First-principles data

| crystal | space group | case | theory | result |
|---|---|---|---|---|
| K2Cu3Se3(001) surface | P4/nmm, no. 129 | - | r²SCAN+rVV10 | work function 1.69 eV |
| Ag2HgTiS4(010) surface | Pmn2_1, no. 31 | - | r²SCAN+rVV10 | ionization energy 5.92 eV |
| Co2NiPt | P4_2/mmc, no. 131 | - | r²SCAN | net magnetic moment μ 1.30 μB/atom |
| CuGa2O4 | I41/amd | temperature: 300 | Boltzmann equation in r²SCAN+U | mean relative phonon linewidth at room temperature (BTE, r2SCAN+U) 4.62 %; coherence fraction κC/κL at room temperature (r2SCAN+U, BTE) 19.33 % |
| Co8Pt(301) surface | I4/mmm, no. 139 | - | r²SCAN | E_surf 2.18 J/m^2 |
| Cs2I3O8(IO3) | P2_1, no. 4 | - | HSEsol | calculated direct gap Eg^dir 4.30 eV; bandgap calculated with spin–orbit coupling (SOC) 4.22 eV; density ρ 5.09 g cm⁻³; energy relative to the most stable decomposition products -22 meV per atom |
| Al2WO6 | P-31m, no. 162 | - | r²SCAN | formation enthalpy -2.83 eV/atom |
| Re4Al3(14-50) surface | R-3, no. 148 | - | r²SCAN | work function 4.69 eV |